DFT results

Crystal; Case; Method; Remark; ΔBE(In 3d) relative to the In mean in the defect-free film [eV]
InGaZnO4 (amorphous); "In atom (with a share of the trapped electrons; neighbours O at 2.17, 2.28 and 2.34 Å; nearest metal In at 2.97 Å; 3.02 Å from the defect) at interstitial H (charge -1; as a hydroxyl; nearest metals Ga at 2.5 Å, Ga at 2.5 Å, Ga at 2.8 Å, Ga at 2.9 Å and In at 3.0 Å)"; r²SCAN ΔSCF; "not checked against measurements; a learned potential made the glass; metals trap two of the electrons, and in HSE06 such forms are almost never as stable as charge +1; includes a lasting rearrangement of the glass; without the cell's charged background, about 0.2 eV higher per unit of positive charge"; -0.06